Calculated properties

crystal; space group; system; method; remark; calculated electronic band gap [eV]
C2Cl16Si6; #2; at 4.5 GPa; HSE06+D3; -; 5.75
Mo2WTaSe8; #44; -; vdW-DF-cx; -; 0.00
WIn6O12; #148; -; GW (G₀W₀@HSE06); -; 3.76
AlGa2B3N6; #189; -; M06; -; 4.20
TlGeBiI6; P312; on the lattice of CsGeBiI6; r²SCAN; -; 2.36
Mn2Fe3In3; Pmmm; -; PBEsol; doubtful: it relaxed to a cell whose proportions differ from the given one's by over 8%; 0.00
CS2; #60; -; RS-DDH; -; 5.58
OsKOBr4; #12; -1.6% uniaxial deformation along [001]; MS-PBEl; -; 0.00
SnPt6Cr; #123; -; rVV10; -; 0.00
LuGe; #63; keeping the YGe lattice; HISS; -; 0.00
CdHgSeTe; Pmm2; +3% biaxial strain in the (010) plane, other dimensions held; HSE06; -; 0.28
AgCrZr2; #123; -1% isotropic strain within the (001) plane; vdW-DF-cx; -; 0.00
LiCN; Pmmn; -; DD-r2SCANH; -; 7.62
C8H9BrN2O3; #2; -; HSE03+SOC; -; 4.13
C13H11Br2N2Sb; #8; +1% isotropic strain within the (001) plane; DD-r2SCANH; -; 4.23
NaAc2FeS6; Fm-3m; -; r2SCAN+rVV10; -; 0.00
CBrAs; #160; -; r2SCANh; -; 3.90
CdSnTe2; #160; -; HSE03; -; 0.95
ScB3N4; #215; -; r2SCAN0; -; 5.22
PtSnS3Te; #156; -0.8% uniaxial deformation along [11-20]; TPSS; -; 0.00
ordered Sr0.5Ca0.5B2C2; #124; -; HSE12; -; 1.16
RbAsI4O12; #5; -; PBEsol; -; 2.77
AlMg2Si2; #71; +1.6% strain along the [010] axis, no transverse cell relaxation; PBEsol; -; 0.00
C2H6Cd; P21/c; -; DD-RSH-CAM; -; 6.24